Simulation summary

Compound; Symmetry; Case; Theory; Result; observed
CuAlBi; P6_3mc; -; DFT (r2SCAN); lowest optical phonon at the zone centre (negative if imaginary) 15.62 cm⁻¹; -
Sn4S5; I4/m; +2.4% biaxial strain parallel to (110), zero out-of-plane strain; DFT-PBEsol; lowest optical phonon at the zone centre (negative if imaginary) 40.32 cm⁻¹; -
LiGaSSe; I212121; -; hybrid DFT (HSE06); lowest optical phonon at the zone centre (negative if imaginary) 91.49 cm⁻¹; -
In2Al2NP3; Amm2; (001)-plane biaxial strain: -4.5%; GFN1-xTB (tight binding); lowest optical phonon at the zone centre (negative if imaginary) -26.16 cm⁻¹; -
Mg3RuGa3Ge2; P-62m; -; MACE-MPA-0 (machine-learned potential); lowest optical phonon at the zone centre (negative if imaginary) 83.48 cm⁻¹; -
Hg3ZnSTe3; R3m; +2.4% biaxial strain parallel to (11-20), zero out-of-plane strain; SevenNet-0 (machine-learned potential); lowest optical phonon at the zone centre (negative if imaginary) -26.90 cm⁻¹; -
rhombohedral perovskite potassium niobate; -; +2% biaxial strain parallel to (11-20), zero out-of-plane strain; DFT (r2SCAN); "lowest optical phonon at the zone centre (negative if imaginary) 164.6 cm⁻¹; mean electronic relative permittivity 4.588; long-wavelength refractive index (mean over directions) 2.142"; unstrained KNbO3 (Amm2): electronic permittivity = 4.5 (single crystal, at 1060 nm, square of refractive index at 1.06 um), refractive index = 2.2 (single crystal, at 633 nm)
Cu3Au2Sn; C2/m; -1% biaxial strain in the (010) plane; PET-OMAD-S (machine-learned potential); lowest optical phonon at the zone centre (negative if imaginary) 72.16 cm⁻¹; -